{"compound": "CuScCaSrO6", "space_group": "No. 216", "method": "PBEsol", "near-Fermi-level density of states (DOS, window half-width ≈ 0.4 eV) [states/eV per atom]": 0.499, "frequency of the highest optical mode at Γ in the computed cell [cm^-1]": 729.8}
{"compound": "SnCuScSe2Te", "space_group": "No. 63", "method": "PBEsol", "near-Fermi-level density of states (DOS, window half-width ≈ 0.4 eV) [states/eV per atom]": 0.141}